First-principles data

1. ordered Hf0.5Ti0.5O2 [P21/c]: r2SCAN+U density 7.42 g/cm³; vs observed: Hf0.5Ti0.5O2 (Pbcn): density = 7.21 g/cm³